Computed values

Hf2Ti2SSe7 in P3m1 was studied in rVV10, where its bulk modulus equals 37 GPa.
Within DFT (LDA), tetragonal Al1 Cs2 F5 in P4/mmm is found to have a bulk modulus of 39 GPa.
Within DFT-PBEsol, Cs3HSe2O8 in C2/m is found to have a bulk modulus of 18 GPa.
tetragonal Ag4 Au8 La1 Y1 in P4/mmm was studied in PET-OMAD-S (machine-learned potential), where its bulk modulus equals 113 GPa.
Within r2SCAN+D3(BJ), trigonal Hf1 Mo1 S6 Zr1 in P312 is found to have a bulk modulus of 42 GPa.
monoclinic ordered Sn0.5Ge0.5SSe in P21/m was studied in rVV10, where its bulk modulus equals 37 GPa.
Within MACE-MPA-0 (machine-learned potential), trigonal Ba3 Hf2 O9 Y1 in P-3m1 is found to have a bulk modulus of 120 GPa.
Within DFT-r2SCAN, tetragonal Mn4 Pb1 Sc4 Si3 in I4mm is found to have a bulk modulus of 82 GPa.
Within DFT-PBEsol, SrSn2Te3 in P-3m1 is found to have a bulk modulus of 42 GPa.
trigonal Ir1 Ni3 Se8 in P-3m1 was studied in rVV10, where its bulk modulus equals 60 GPa.
TiCu5 in F-43m was studied in EAM (force field), where its bulk modulus equals 107 GPa.
Within PET-OMAD-S (machine-learned potential), orthorhombic Ag1 Cu3 Si4 Zr2 in C222 is found to have a bulk modulus of 142 GPa.
monoclinic ordered Sc3Hf0.5Zr0.5O in Cm was studied in DFT-r2SCAN, where its bulk modulus equals 91 GPa.
monoclinic Ti4 W1 in P21/m was studied in EAM (force field), where its bulk modulus equals 138 GPa.
Within DFT-PBEsol, RbYTlInI6 in R3 is found to have a bulk modulus of 12 GPa.
Within MACE-MPA-0 (machine-learned potential), TaMnCo2 in Fm-3m is found to have a bulk modulus of 202 GPa.
Rb4Ag2PAs in Amm2 was studied in MACE-MPA-0 (machine-learned potential), where its bulk modulus equals 20 GPa.
Within PET-MAD-S 1.6 (machine-learned potential), orthorhombic Ca2 Ir1 La1 in Pnma is found to have a bulk modulus of 33 GPa.
Within DFT-PBEsol, tetragonal La1 Pd4 Sn2 in I4/mcm is found to have a bulk modulus of 130 GPa.
RbLi2F3 in I4/mmm was studied in PET-MAD-S 1.6 (machine-learned potential), where its bulk modulus equals 51 GPa.
Within DFT (LDA), rhombohedral Ga1 Ge1 Se1 in R-3m is found to have a bulk modulus of 40 GPa.
Within PET-OMat-S (machine-learned potential), Ca3Cu4Si2 in C2/m is found to have a bulk modulus of 53 GPa.
tetragonal ordered AlP0.4Sb0.6 in I-4m2 was studied in DFT-PBEsol, where its bulk modulus equals 64 GPa.
orthorhombic Pt2 Sc1 Si1 in Cmcm was studied in DFT-r2SCAN, where its bulk modulus equals 189 GPa.